diffusion of the pair of substitutional W and a vacancy on Al sites along the coincidence interface of Al3Sc(111) with O-terminated α-quartz SiO2(0001) (matched at 3:4 surface cells, rotated by 30°, SiO2 strained by 1.7% and 1.7%) was studied in RPBE (remark: the same calculation in r2SCAN missed its lab check; an idealized interface; the defect's lowest form includes an antisite, and might come apart; a lower structure may exist), where its migration barrier along [10-1] equals 3.77 eV, its migration barrier along [-12-1] equals 3.77 eV, its migration barrier along the easiest direction, referenced to bulk equals 1.59 eV and its migration barrier in the easiest direction minus the bulk's, plus the segregation energy equals -0.80 eV.
Cadmium diffusing by the vacancy mechanism in tungsten [Pm-3n, no. 223] (on W's site, paired with a vacancy of W) was studied in PBEsol on r2SCAN geometries (remark: not checked against measurements), where its migration barrier in all three dimensions equals 3.11 eV, its highest saddle-point energy for solute jumps, relative to the most stable solute–vacancy pair equals 1.50 eV and its vacancy–solute binding energy, positive for attraction equals 0.54 eV.
Nb migration by the vacancy mechanism in MoP [P-6m2] (on Mo's site, paired with a vacancy of Mo) was studied in optB86b-vdW on r2SCAN geometries (remark: not checked against measurements; a structure wasn't relaxed in its final electronic state; activation energies built on it missed their lab check), where its migration barrier within the (001) plane equals 4.03 eV, its E_m (3D), upper bound equals 5.47 eV and its highest saddle-point energy for solute jumps, relative to the most stable solute–vacancy pair equals 3.83 eV.
Within RPBE on r2SCAN geometries, Bi migration by the vacancy mechanism in Nb4N3 [I4/mmm] (on Nb's site, paired with a vacancy of Nb) (remark: not checked against measurements; activation energies built on it missed their lab check) is found to have a migration barrier within the (001) plane of 4.72 eV, an E_m (3D), upper bound of 4.97 eV and a highest saddle-point energy for solute jumps, relative to the most stable solute–vacancy pair of 3.91 eV.